{"formula": "orthorhombic AgCu2Sn(100) surface", "sg": "Pmmn", "case": "4.4 Å thick layer", "xc": "PBEsol", "E_surf [J/m2]": 0.95}